| formula | symmetry | case | functional | remark | result |
|---|---|---|---|---|---|
| Heusler AlTiCo₂ | - | - | r2SCAN, from the Fermi surface | - | mean free-carrier plasma frequency ωpl 3.94 eV |
| Zn₃Ba₂Si(111) surface | Fmmm, No. 69 | - | DFT (r2SCAN) | on (111), nearest to Si and Zn | adsorption energy ΔE_ads of NH₃ dissociated into neighboring fragments, calculated with r2SCAN -0.80 eV |
| BaSiO₃ | P2₁2₁2₁, No. 19 | interstitial hydrogen atom | DFT (r2SCAN) | - | binding energy for single-H insertion -2.34 eV; volume change on inserting one H atom 4.0 Å3; Δμ_tot of the cell upon incorporation of a single H atom 1 μ_B |
| AsS₂ | C2/m, No. 12 | - | optB86b-vdW | - | E_form -0.12 eV per atom |
| Ba2ZnAs2 | Ibam | - | hybrid DFT (HSE06) | - | calculated Eg (direct) 1.36 eV; calculated band gap with SOC 1.14 eV; volumetric mass density 5.29 g/cm^3; E_hull (compound itself excluded from the hull) -67 meV/atom |
| Bi₂MnY₆ | P-62m, No. 189 | - | DFT (r2SCAN) | - | E_form -0.58 eV per atom |
| ZrSc₈N₆ | R-3, No. 148 | - | DFT (r2SCAN) | - | degree of elongation of the equilibrium particle shape 1; flatness of the minimum-surface-energy crystal shape 1.117 |
| Ga₂Ir₃Ba(11-21) surface | P6/mmm, No. 191 | - | DFT (r2SCAN) | - | surface formation energy 1.29 J/m² |
| TiZr₂Te₄(20-1) surface | C2/m, No. 12 | - | RPBE | - | E_ads(Cl) from RPBE -1.29 eV |
| Ta₂BaO₆(100) surface | Pbam, No. 55 | against: InP | band alignment (HSE06, as a correction to r2SCAN) | - | HSE06 conduction band offset relative to InP 1.60 eV; valence-band discontinuity ΔEv seen by holes from InP (HSE06 hybrid functional) 1.51 eV; lower of the electron and hole barriers from InP (HSE06, most stable facet) 1.51 eV |
| Hf2Te | C2/m | (001) surface | DFT (r2SCAN) | on (001), next to Hf | kinetic barrier to dissociation of surface-bound H₂O with the r2SCAN meta-GGA 0.46 eV; adsorption energy ΔE_ads of H₂O dissociated into neighboring fragments, calculated with r2SCAN -2.37 eV; TS energy for H₂O bond scission calculated with the r2SCAN meta-GGA -0.324 eV |
| YGe₂(010) surface | Cmmm, No. 65 | - | DFT (PBEsol) | - | workfunction 4.59 eV |
| Hf₂K₂O₅ | Pnna, No. 52 | - | hybrid DFT (HSE06) | - | calculated band gap Eg 6.14 eV |
| Ti₈Ga₇AsF₄₈ | P-1, No. 2 | - | r2SCAN+U | - | bulk modulus 29 GPa |
| NiMgSiO₄(001) surface | Imma, No. 74 | - | r2SCAN+U | - | surface formation energy 1.55 J/m² |
| ZnBe3Se4 | P-43m | - | r2SCAN+rVV10 | - | volume 18.4 A^3/atom |
| V₂Mn₂BaO₈ | I4₁/acd, No. 142 | - | r2SCAN+U | - | E_form -2.59 eV per atom |
| GaSr₂SbO₆ | C2/m, No. 12 | - | r2SCAN+rVV10 | - | volume 12.1 A^3/atom |
| NbCaO₄ | P-1, No. 2 | titanium dopant on a niobium site | r2SCAN, against HSE06's band edges | - | donor level below the CBM 4.41 eV |
| Pd₂Sr₂Sb(021) surface | C2/c, No. 15 | - | DFT (r2SCAN) | - | surface formation energy 0.77 J/m² |
| Hf₈C₅ | R-3m, No. 166 | - | DFT (r2SCAN) | - | surface energy of the easiest face's energetically favored termination at the upper limit of the C chemical potential 1.99 J/m²; WF of the most easily formed facet in its most stable termination at the carbon-rich chemical potential limit 3.67 eV |
| Au2AsP2 | C2/m | - | DFT (r2SCAN) | - | volume 20.1 A^3/atom |
| Sc₆Te₂Se | C2/m, No. 12 | - | DFT (r2SCAN) | - | minimum site-exchange energy of two unlike atoms 2.33 eV |
| ZrTi2Co | P4/mmm | - | DFT (r2SCAN) | the magnetic order is undecided | total magnetic moment per atom 0.24 μ_B/atom |